Computed values

When AlSBr (R3m) is calculated with HSE06+D3, the ρ is 3.032 g/cc, the average nearest-neighbor distance is 2.256 Å, the a-axis length is 3.664 Å, the c-axis lattice parameter is 19.63 Å and the smallest separation between any aluminum atom and another atom is 2.227 Å.
When intermetallic MgMnCoPt (F-43m) is calculated with r2SCAN meta-GGA, the ρ is 9.775 g/cc, the average nearest-neighbor distance is 2.639 Å, the a-axis length is 6.095 Å and the mean distance d_avg of the 8 nearest atoms from the Co site is 2.639 Å.
We ran DFT (PBEsol) on Hf3Mo2C2N3 (R3m) and found that its ρ is 11.81 g/cc, its average nearest-neighbor distance is 2.192 Å, its a-axis length is 3.199 Å, its c-axis lattice parameter is 37.73 Å and its mean distance d_avg of the 6 nearest atoms from the Mo site is 2.209 Å.
When intermetallic Zr4MnCu (P4/mmm) is calculated with DFT (PBEsol), the ρ is 7.387 g/cc, the average nearest-neighbor distance is 2.773 Å, the a-axis length is 3.177 Å, the c-axis lattice parameter is 10.77 Å and the average distance from the Zr site to the atoms in its nearest-neighbour shell is 3.058 Å.
We ran r2SCAN+D3(BJ) on C2H6Se2 (P212121) and found that its ρ is 2.542 g/cc, its average nearest-neighbor distance is 1.241 Å, its a-axis length is 5.526 Å, its cell parameter along the b axis is 7.270 Å, its c-axis lattice parameter is 12.23 Å and its average distance from the Se site to the atoms in its nearest-neighbour shell is 1.469 Å.
We ran DFT (PBEsol) on Cs2HfF4Br2 (C2/m) and found that its ρ is 4.565 g/cc, its average nearest-neighbor distance is 2.354 Å, its a-axis length is 14.07 Å, its cell parameter along the b axis is 6.367 Å, its c-axis lattice parameter is 5.527 Å and its conventional unit-cell parameter β is 92.24 degrees.
When intermetallic Nb6FeSn2 (P-62m) is calculated with r2SCAN meta-GGA, the ρ is 8.630 g/cc, the average nearest-neighbor distance is 2.693 Å, the a-axis length is 7.447 Å, the c-axis lattice parameter is 3.408 Å and the mean distance d_avg of the 9 nearest atoms from the Sn site is 2.869 Å.
We ran r2SCAN meta-GGA on the lithium titanium lead oxide LiTiPb2O6 (I4/m) and found that its ρ is 7.928 g/cc, its average nearest-neighbor distance is 2.004 Å, its a-axis length is 5.641 Å, its c-axis lattice parameter is 7.441 Å and its mean distance d_avg of the 6 nearest atoms from the Ti site is 1.958 Å.
When intermetallic Ca3Ag2Al (P4/mmm) is calculated with r2SCAN meta-GGA, the ρ is 3.977 g/cc, the average nearest-neighbor distance is 3.188 Å, the a-axis length is 3.630 Å, the c-axis lattice parameter is 11.50 Å and the mean distance d_avg of the 8 nearest atoms from the Al site is 3.239 Å.
We ran r2SCAN meta-GGA on Co3AgNi4 (P4/mmm) and found that its ρ is 9.389 g/cc, its average nearest-neighbor distance is 2.459 Å, its a-axis length is 2.526 Å, its c-axis lattice parameter is 14.39 Å and its mean distance d_avg of the 12 nearest atoms from the Ag site is 2.678 Å.
We ran r2SCAN meta-GGA on TaGeSe2 (P63/mmc) and found that its ρ is 7.724 g/cc, its average nearest-neighbor distance is 2.627 Å, its a-axis length is 3.387 Å, its c-axis lattice parameter is 17.81 Å and its mean distance d_avg of the 2 nearest atoms from the Ge site is 2.772 Å.
We ran DFT (PBEsol) on Sb2Te3 (I41md) and found that its ρ is 6.201 g/cc, its average nearest-neighbor distance is 2.912 Å, its a-axis length is 7.234 Å, its c-axis lattice parameter is 12.82 Å and its mean distance d_avg of the 4 nearest atoms from the Sb site is 2.976 Å. As measured, Sb2Te3 (R-3m) has a density of 6.5 g/cm³ (300 K).
We ran r2SCAN meta-GGA on RuCo4Ni3 (C2/m) and found that its ρ is 9.554 g/cc, its average nearest-neighbor distance is 2.480 Å, its a-axis length is 16.53 Å, its cell parameter along the b axis is 2.500 Å, its c-axis lattice parameter is 4.329 Å and its conventional unit-cell parameter β is 94.50 degrees.
When intermetallic Sr2IrPt3In4 (P-4m2) is calculated with r2SCAN meta-GGA, the ρ is 10.21 g/cc, the average nearest-neighbor distance is 2.829 Å, the a-axis length is 4.550 Å, the c-axis lattice parameter is 11.09 Å and the average distance from the In site to the atoms in its nearest-neighbour shell is 2.691 Å.
We ran HSE06 hybrid DFT on Y3ScIn4O12 (Pm) and found that its ρ is 6.317 g/cc, its average nearest-neighbor distance is 2.123 Å, its a-axis length is 5.458 Å, its cell parameter along the b axis is 8.087 Å, its c-axis lattice parameter is 5.736 Å and its conventional unit-cell parameter β is 91.04 degrees.
When the molybdenum manganese iridium germanide MoMnIrGe (F-43m) (-2% strain applied along the [001] axis) is calculated with DFT (PBEsol) (remark: doubtful), the ρ is 12.70 g/cc, the average nearest-neighbor distance is 2.604 Å, the minimum first-shell distance around Ir is 2.604 Å, the maximum distance from Ir to its first-shell neighbors is 2.604 Å and the average Poisson strain is 0.735 %.